Relaxed structures from a DFT study of N on Ge's site at the 30° Shockley partial in Ge (Fd-3m)

They can include metastable forms and reference structures, such as a clean host or a free molecule. Learned potentials proposed many of the starting structures, and made any amorphous part.

The defect in the dipole's cell (Ge575N, net moment 1 μB), relaxed in r2SCAN:
576
Lattice="21.4749 -19.7064 0.976 20.3655 19.7064 -0.8394 0 0 16.0607" pbc="T T T"
Ge 12.513 9.425 -0.339
Ge 28.784 10.228 -0.27
Ge 17.224 6.148 -0.162
Ge 26.503 6.956 -0.183
Ge 26.477 9.405 -0.194
Ge 14.849 10.247 -0.218
Ge 14.87 12.721 -0.197
Ge 17.281 3.689 -0.091
Ge 24.259 3.683 -0.072
Ge 24.196 6.137 -0.131
Ge 19.547 6.961 -0.132
Ge 19.524 9.419 -0.15
Ge 21.845 10.235 -0.145
Ge 21.85 12.694 -0.116
Ge 17.211 13.527 -0.126
Ge 24.166 13.512 -0.143
Ge 24.2 15.969 -0.077
Ge 21.955 2.86 -0.046
Ge 17.26 15.99 -0.048
Ge 19.604 16.81 -0.023
Ge 19.768 -0.415 0.095
Ge 15.201 0.403 0.076
Ge 22.075 0.405 0.079
Ge 12.936 -0.432 0.156
Ge 12.972 -2.904 0.287
Ge 26.922 -2.845 0.274
Ge 29.329 -6.947 0.421
Ge 31.653 -3.619 0.44
Ge 10.75 -6.308 0.46
Ge 31.66 -6.107 0.519
Ge 10.742 -3.9 0.459
Ge 8.417 -7.041 0.589
Ge 6.138 -2.898 0.702
Ge 33.95 -2.735 0.864
Ge 6.197 -0.412 0.875
Ge 3.939 0.426 0.973
Ge 41.247 -0.423 1.118
Ge 38.949 0.425 1.183
Ge 4.229 2.885 1.2
Ge 33.958 -0.204 1.311
Ge 6.6 3.685 1.28
Ge 6.647 6.154 1.367
Ge 34.54 3.662 1.463
Ge 34.544 6.132 1.523
N 32.28 0.684 1.641
Ge 32.29 2.615 1.638
Ge 8.996 6.94 1.579
Ge 11.345 10.274 1.64
Ge 13.712 6.137 1.746
Ge 29.986 6.955 1.686
Ge 29.96 9.409 1.705
Ge 9.597 -0.656 1.794
Ge 11.435 2.809 1.753
Ge 13.756 3.671 1.833
Ge 27.68 6.14 1.81
Ge 16.039 6.965 1.828
Ge 16.025 9.431 1.803
Ge 25.316 10.224 1.82
Ge 25.314 12.674 1.844
Ge 30.581 -0.185 1.945
Ge 18.463 2.863 1.94
Ge 25.442 2.862 1.933
Ge 20.777 3.681 1.946
Ge 27.739 3.686 1.862
Ge 20.716 6.138 1.884
Ge 23.03 6.954 1.873
Ge 23.003 9.409 1.858
Ge 18.356 10.241 1.853
Ge 18.369 12.704 1.881
Ge 20.696 13.519 1.9
Ge 25.615 0.409 2.041
Ge 20.743 15.978 1.973
Ge 23.068 16.805 1.954
Ge 16.294 -0.421 2.135
Ge 23.297 -0.417 2.076
Ge 11.748 0.381 2.135
Ge 18.596 0.408 2.094
Ge 18.75 -16.81 2.191
Ge 21.079 -15.982 2.171
Ge 21.138 -13.52 2.245
Ge 21.079 -3.691 2.211
Ge 16.426 -2.878 2.226
Ge 23.396 -2.871 2.217
Ge 16.496 -12.733 2.298
Ge 23.469 -12.697 2.262
Ge 16.511 -10.27 2.327
Ge 23.495 -10.229 2.295
Ge 18.826 -9.436 2.29
Ge 25.83 -9.404 2.343
Ge 18.812 -6.976 2.278
Ge 25.838 -6.926 2.323
Ge 14.175 -6.17 2.346
Ge 21.128 -6.15 2.268
Ge 14.132 -3.715 2.292
Ge 28.175 -3.58 2.32
Ge 28.18 -6.079 2.401
Ge 9.581 -3.013 2.432
Ge 30.546 -2.696 2.392
Ge 30.493 -10.278 2.509
Ge 11.9 -9.47 2.454
Ge 11.884 -7.029 2.479
Ge 32.836 -6.944 2.57
Ge 7.257 -6.225 2.61
Ge 7.276 -3.784 2.653
Ge 35.172 -6.123 2.76
Ge 35.197 -3.639 2.839
Ge 7.573 0.372 2.8
Ge 37.57 -2.875 2.936
Ge 2.819 -0.428 2.971
Ge 0.534 0.418 3.027
Ge 37.723 -0.405 3.144
Ge 35.427 0.481 3.236
Ge 7.799 2.821 3.269
Ge 35.673 2.927 3.47
Ge 31.171 3.647 3.649
Ge 10.176 6.08 3.623
Ge 33.434 6.978 3.555
Ge 10.172 3.582 3.685
Ge 31.15 6.117 3.657
Ge 12.511 6.94 3.725
Ge 12.513 9.427 3.677
Ge 28.795 10.224 3.727
Ge 26.512 6.96 3.822
Ge 26.482 9.411 3.814
Ge 14.845 10.26 3.792
Ge 14.859 12.74 3.812
Ge 14.953 2.854 3.884
Ge 28.881 2.882 3.891
Ge 17.275 3.681 3.924
Ge 24.265 3.682 3.932
Ge 17.218 6.142 3.852
Ge 24.204 6.137 3.877
Ge 19.542 6.958 3.881
Ge 19.524 9.418 3.862
Ge 21.845 10.235 3.868
Ge 21.856 12.695 3.894
Ge 17.204 13.529 3.887
Ge 24.176 13.512 3.867
Ge 24.22 15.972 3.931
Ge 29.163 0.446 3.96
Ge 21.961 2.861 3.96
Ge 17.248 15.992 3.965
Ge 19.589 16.812 3.99
Ge 19.807 -0.414 4.089
Ge 26.824 -0.4 4.053
Ge 15.079 0.401 4.122
Ge 22.109 0.406 4.065
Ge 22.214 -16.816 4.166
Ge 17.626 -15.975 4.228
Ge 24.555 -15.987 4.191
Ge 17.6 -3.699 4.232
Ge 24.589 -3.681 4.243
Ge 19.904 -2.871 4.205
Ge 12.77 -0.457 4.232
Ge 17.662 -13.521 4.292
Ge 24.618 -13.524 4.272
Ge 19.981 -12.699 4.261
Ge 26.959 -12.713 4.338
Ge 19.996 -10.241 4.293
Ge 15.365 -9.439 4.345
Ge 22.318 -9.42 4.297
Ge 15.347 -6.985 4.339
Ge 22.306 -6.961 4.283
Ge 17.652 -6.155 4.286
Ge 24.632 -6.142 4.312
Ge 12.973 -2.906 4.308
Ge 26.915 -2.85 4.286
Ge 13.066 -10.289 4.424
Ge 26.989 -10.24 4.364
Ge 29.341 -6.937 4.44
Ge 29.327 -9.425 4.486
Ge 10.702 -6.178 4.482
Ge 31.674 -6.084 4.541
Ge 10.685 -3.714 4.489
Ge 31.703 -3.585 4.486
Ge 8.411 -7.032 4.597
Ge 6.182 -2.93 4.705
Ge 6.392 -0.462 4.821
Ge 34.069 -2.85 4.887
Ge 4.088 0.406 4.935
Ge 41.181 -0.42 5.138
Ge 34.331 -0.408 5.235
Ge 38.881 0.419 5.201
Ge 4.251 2.876 5.202
Ge 6.613 3.677 5.274
Ge 6.656 6.149 5.37
Ge 34.571 3.793 5.509
Ge 34.586 6.223 5.557
Ge 9.002 6.94 5.588
Ge 32.286 2.986 5.711
Ge 29.982 6.951 5.692
Ge 29.959 9.404 5.707
Ge 11.346 10.275 5.655
Ge 11.405 2.791 5.783
Ge 13.702 6.125 5.765
Ge 27.671 6.152 5.826
Ge 16.032 6.958 5.84
Ge 16.023 9.427 5.812
Ge 25.315 10.221 5.832
Ge 13.739 3.652 5.852
Ge 27.708 3.703 5.886
Ge 20.718 6.138 5.894
Ge 23.032 6.954 5.882
Ge 23.002 9.408 5.87
Ge 18.355 10.237 5.865
Ge 18.372 12.7 5.89
Ge 25.307 12.67 5.863
Ge 20.701 13.519 5.908
Ge 25.587 0.411 6.045
Ge 18.468 2.865 5.95
Ge 25.422 2.864 5.951
Ge 20.78 3.682 5.954
Ge 20.75 15.979 5.976
Ge 23.077 16.808 5.957
Ge 16.331 -0.423 6.099
Ge 23.278 -0.415 6.086
Ge 30.176 -0.398 6.087
Ge 18.623 0.41 6.073
Ge 32.352 0.62 6.121
Ge 18.743 -16.82 6.214
Ge 21.071 -15.987 6.189
Ge 21.079 -3.687 6.224
Ge 16.431 -2.879 6.231
Ge 23.394 -2.869 6.228
Ge 21.127 -13.528 6.261
Ge 16.529 -12.682 6.319
Ge 23.455 -12.705 6.279
Ge 16.529 -10.234 6.346
Ge 23.48 -10.243 6.31
Ge 18.841 -9.416 6.307
Ge 18.818 -6.962 6.297
Ge 25.805 -6.965 6.338
Ge 21.133 -6.144 6.284
Ge 14.138 -3.719 6.31
Ge 28.101 -3.676 6.337
Ge 11.576 0.355 6.257
Ge 11.901 -9.478 6.435
Ge 25.811 -9.429 6.36
Ge 11.889 -7.038 6.437
Ge 14.181 -6.174 6.351
Ge 28.135 -6.143 6.419
Ge 30.43 -2.832 6.423
Ge 30.494 -10.277 6.523
Ge 32.839 -6.943 6.592
Ge 7.25 -6.231 6.628
Ge 9.549 -3.002 6.58
Ge 7.254 -3.793 6.701
Ge 35.183 -6.149 6.804
Ge 35.229 -3.679 6.905
Ge 2.873 -0.423 6.921
Ge 7.387 0.409 6.923
Ge 37.59 -2.882 6.971
Ge 0.579 0.417 6.987
Ge 37.765 -0.417 7.23
Ge 9.527 -0.649 7.255
Ge 35.465 0.433 7.311
Ge 7.762 2.843 7.302
Ge 35.664 2.904 7.474
Ge 10.166 6.084 7.642
Ge 33.425 7.025 7.586
Ge 10.153 3.589 7.706
Ge 31.123 3.782 7.727
Ge 31.116 6.217 7.722
Ge 12.505 6.939 7.741
Ge 12.514 9.423 7.691
Ge 28.784 10.224 7.729
Ge 26.501 6.961 7.838
Ge 26.476 9.409 7.829
Ge 14.853 10.238 7.812
Ge 14.879 12.708 7.835
Ge 14.968 2.853 7.896
Ge 28.861 2.895 7.895
Ge 17.282 3.69 7.936
Ge 24.195 6.137 7.891
Ge 17.224 6.152 7.866
Ge 19.548 6.961 7.895
Ge 19.524 9.421 7.878
Ge 21.846 10.235 7.883
Ge 21.848 12.695 7.912
Ge 17.219 13.517 7.903
Ge 24.166 13.512 7.884
Ge 28.96 0.438 8.029
Ge 21.948 2.86 7.977
Ge 24.25 3.683 7.951
Ge 17.279 15.977 7.982
Ge 24.198 15.97 7.95
Ge 19.618 16.807 8.006
Ge 19.771 -0.414 8.109
Ge 26.691 -0.416 8.101
Ge 15.205 0.403 8.104
Ge 22.078 0.405 8.08
Ge 22.227 -16.819 8.173
Ge 17.615 -15.983 8.245
Ge 24.568 -15.993 8.195
Ge 17.595 -3.69 8.248
Ge 19.9 -2.869 8.22
Ge 12.938 -0.432 8.185
Ge 17.662 -13.524 8.311
Ge 24.622 -13.531 8.279
Ge 19.98 -12.704 8.28
Ge 26.963 -12.726 8.348
Ge 19.994 -10.245 8.31
Ge 22.314 -9.427 8.315
Ge 22.298 -6.968 8.3
Ge 24.62 -6.153 8.329
Ge 17.646 -6.146 8.303
Ge 24.567 -3.694 8.261
Ge 12.973 -2.905 8.315
Ge 26.884 -2.867 8.303
Ge 26.986 -10.254 8.378
Ge 13.053 -10.238 8.449
Ge 15.364 -9.423 8.365
Ge 15.34 -6.974 8.358
Ge 29.323 -9.437 8.502
Ge 29.328 -6.954 8.458
Ge 10.751 -6.309 8.485
Ge 10.742 -3.9 8.486
Ge 31.668 -3.606 8.507
Ge 8.417 -7.044 8.601
Ge 31.663 -6.098 8.561
Ge 6.138 -2.902 8.73
Ge 34.032 -2.822 8.899
Ge 6.19 -0.414 8.902
Ge 3.929 0.424 8.999
Ge 41.294 -0.427 9.138
Ge 39.017 0.419 9.198
Ge 4.228 2.882 9.229
Ge 34.251 -0.368 9.326
Ge 6.599 3.683 9.31
Ge 6.645 6.151 9.397
Ge 34.562 3.767 9.516
Ge 34.584 6.206 9.564
Ge 8.995 6.937 9.609
Ge 32.252 3.014 9.735
Ge 29.942 7.042 9.723
Ge 29.939 9.47 9.735
Ge 11.347 10.266 9.671
Ge 9.594 -0.657 9.823
Ge 11.435 2.808 9.783
Ge 13.713 6.136 9.776
Ge 27.661 6.162 9.844
Ge 16.027 9.431 9.839
Ge 25.317 10.227 9.847
Ge 13.757 3.669 9.862
Ge 27.702 3.708 9.902
Ge 20.717 6.138 9.913
Ge 16.041 6.964 9.86
Ge 23.032 6.954 9.901
Ge 23.004 9.409 9.887
Ge 18.359 10.239 9.885
Ge 18.372 12.7 9.916
Ge 25.313 12.676 9.872
Ge 20.699 13.518 9.933
Ge 18.464 2.865 9.969
Ge 25.412 2.87 9.967
Ge 20.776 3.681 9.975
Ge 20.747 15.977 10.008
Ge 23.071 16.804 9.987
Ge 23.233 -0.418 10.11
Ge 30.077 -0.394 10.062
Ge 18.609 0.41 10.121
Ge 25.515 0.414 10.083
Ge 18.767 -16.816 10.22
Ge 21.088 -15.985 10.199
Ge 21.071 -3.691 10.241
Ge 23.382 -2.872 10.247
Ge 16.304 -0.418 10.164
Ge 11.747 0.379 10.164
Ge 21.138 -13.527 10.275
Ge 16.525 -12.685 10.332
Ge 23.464 -12.71 10.292
Ge 23.481 -10.248 10.325
Ge 18.838 -9.419 10.321
Ge 18.815 -6.964 10.309
Ge 21.128 -6.147 10.299
Ge 14.136 -3.709 10.322
Ge 16.43 -2.874 10.255
Ge 32.23 0.651 10.337
Ge 16.527 -10.236 10.36
Ge 25.81 -9.435 10.373
Ge 25.799 -6.971 10.354
Ge 14.178 -6.162 10.376
Ge 28.126 -6.149 10.434
Ge 28.081 -3.683 10.353
Ge 30.399 -2.821 10.43
Ge 30.492 -10.283 10.54
Ge 11.897 -9.453 10.488
Ge 11.885 -7.017 10.51
Ge 9.582 -3.015 10.461
Ge 32.843 -6.954 10.602
Ge 7.261 -6.234 10.635
Ge 7.277 -3.791 10.68
Ge 35.189 -6.159 10.805
Ge 7.566 0.37 10.829
Ge 35.233 -3.692 10.884
Ge 37.601 -2.892 10.969
Ge 2.822 -0.429 11.009
Ge 0.538 0.415 11.071
Ge 37.885 -0.434 11.189
Ge 35.63 0.404 11.258
Ge 7.797 2.819 11.3
Ge 35.698 2.886 11.467
Ge 33.431 7.014 11.59
Ge 10.171 3.58 11.716
Ge 31.101 3.887 11.715
Ge 10.175 6.078 11.654
Ge 31.094 6.292 11.721
Ge 12.516 9.421 11.708
Ge 12.512 6.936 11.756
Ge 26.477 9.423 11.848
Ge 28.788 10.238 11.777
Ge 14.847 10.255 11.835
Ge 14.954 2.854 11.916
Ge 28.872 2.894 11.897
Ge 17.221 6.141 11.885
Ge 24.199 6.142 11.913
Ge 19.545 6.956 11.914
Ge 26.502 6.974 11.858
Ge 19.526 9.417 11.896
Ge 21.848 10.233 11.9
Ge 14.863 12.734 11.864
Ge 21.858 12.693 11.928
Ge 17.208 13.524 11.926
Ge 24.179 13.511 11.9
Ge 28.911 0.423 12.044
Ge 21.952 2.864 11.997
Ge 17.277 3.68 11.957
Ge 24.252 3.687 11.972
Ge 17.255 15.985 12.008
Ge 24.222 15.97 11.965
Ge 19.595 16.81 12.029
Ge 19.802 -0.412 12.133
Ge 26.648 -0.412 12.12
Ge 22.099 0.41 12.12
Ge 22.22 -16.819 12.198
Ge 17.633 -15.978 12.248
Ge 24.559 -15.99 12.223
Ge 19.905 -2.868 12.24
Ge 15.085 0.401 12.152
Ge 17.672 -13.522 12.318
Ge 24.618 -13.528 12.304
Ge 19.986 -12.701 12.292
Ge 19.995 -10.242 12.325
Ge 22.315 -9.426 12.329
Ge 22.295 -6.968 12.316
Ge 24.617 -6.154 12.344
Ge 17.656 -6.148 12.319
Ge 17.602 -3.694 12.265
Ge 24.562 -3.696 12.278
Ge 12.975 -2.904 12.339
Ge 26.875 -2.862 12.318
Ge 12.774 -0.456 12.262
Ge 26.958 -12.717 12.371
Ge 26.985 -10.247 12.396
Ge 15.37 -9.42 12.378
Ge 15.35 -6.971 12.372
Ge 13.071 -10.263 12.459
Ge 29.325 -9.434 12.517
Ge 29.334 -6.95 12.467
Ge 10.702 -6.173 12.516
Ge 10.685 -3.711 12.521
Ge 31.683 -3.599 12.498
Ge 8.408 -7.022 12.638
Ge 31.671 -6.093 12.565
Ge 6.185 -2.937 12.737
Ge 34.069 -2.845 12.883
Ge 6.391 -0.467 12.855
Ge 32.312 0.637 12.904
Ge 4.087 0.403 12.975
Ge 34.447 -0.414 13.236
Ge 41.203 -0.424 13.202
Ge 4.251 2.874 13.236
Ge 38.911 0.414 13.274
Ge 6.613 3.676 13.307
Ge 6.656 6.148 13.403
Ge 34.583 3.778 13.493
Ge 32.293 2.978 13.609
Ge 34.593 6.212 13.569
Ge 9.002 6.939 13.62
Ge 11.347 10.272 13.684
Ge 11.405 2.79 13.814
Ge 13.702 6.124 13.797
Ge 29.965 6.99 13.781
Ge 16.024 9.423 13.849
Ge 29.951 9.433 13.775
Ge 13.739 3.651 13.884
Ge 27.706 3.713 13.896
Ge 20.718 6.138 13.93
Ge 27.663 6.161 13.859
Ge 16.033 6.955 13.874
Ge 23.03 6.954 13.92
Ge 23.002 9.408 13.906
Ge 18.356 10.236 13.899
Ge 25.314 10.222 13.87
Ge 18.373 12.699 13.928
Ge 25.308 12.671 13.898
Ge 20.702 13.517 13.943
Ge 30.289 -0.351 13.956
Ge 18.468 2.865 13.986
Ge 25.421 2.869 13.986
Ge 20.78 3.682 13.993
Ge 20.751 15.977 14.014
Ge 23.078 16.807 13.993
Ge 16.331 -0.422 14.136
Ge 18.621 0.41 14.116
Ge 25.564 0.416 14.142
Ge 18.754 -16.82 14.235
Ge 21.078 -15.986 14.219
Ge 23.263 -0.413 14.159
Ge 21.131 -13.526 14.294
Ge 16.532 -12.683 14.339
Ge 23.458 -12.703 14.311
Ge 23.482 -10.24 14.341
Ge 18.841 -9.416 14.338
Ge 18.818 -6.962 14.33
Ge 21.132 -6.143 14.319
Ge 14.139 -3.716 14.344
Ge 21.078 -3.687 14.262
Ge 16.431 -2.878 14.264
Ge 23.393 -2.868 14.27
Ge 11.577 0.354 14.287
Ge 16.53 -10.234 14.374
Ge 25.814 -9.425 14.391
Ge 25.809 -6.958 14.367
Ge 14.181 -6.171 14.385
Ge 28.141 -6.131 14.442
Ge 28.107 -3.659 14.357
Ge 30.434 -2.793 14.418
Ge 11.899 -9.47 14.473
Ge 11.889 -7.032 14.473
Ge 30.494 -10.279 14.555
Ge 32.839 -6.948 14.615
Ge 9.55 -3.003 14.613
Ge 7.25 -6.23 14.671
Ge 7.255 -3.793 14.738
Ge 35.169 -6.121 14.844
Ge 35.194 -3.634 14.939
Ge 37.568 -2.876 14.999
Ge 2.875 -0.424 14.968
Ge 0.582 0.416 15.045
Ge 7.39 0.408 14.954
Ge 9.529 -0.65 15.287
Ge 37.694 -0.41 15.275
Ge 7.763 2.843 15.334
Ge 35.372 0.444 15.368
Ge 35.674 2.897 15.466
Ge 33.434 7.001 15.602
Ge 10.154 3.589 15.737
Ge 31.193 3.637 15.726
Ge 10.167 6.084 15.673
Ge 31.161 6.115 15.739
Ge 12.505 6.94 15.772
Ge 14.967 2.853 15.928
Ge 28.885 2.901 15.886
Ge 29.18 0.472 16.016
Ge 26.85 -0.396 16.126
Ge 22.225 -16.818 16.209
Ge 24.566 -15.991 16.229
Ge 17.622 -15.982 16.261
Ge 17.66 -13.527 16.334
Ge 24.623 -13.529 16.311
Ge 19.979 -12.702 16.31
Ge 19.998 -10.243 16.341
Ge 22.32 -9.419 16.347
Ge 22.31 -6.959 16.332
Ge 17.644 -6.15 16.336
Ge 17.593 -3.694 16.282
Ge 24.594 -3.677 16.295
Ge 19.898 -2.871 16.256
Ge 26.964 -12.723 16.381
Ge 26.988 -10.249 16.409
Ge 15.363 -9.434 16.394
Ge 15.338 -6.982 16.39
Ge 24.637 -6.137 16.361
Ge 13.054 -10.256 16.477
Ge 29.323 -9.433 16.533
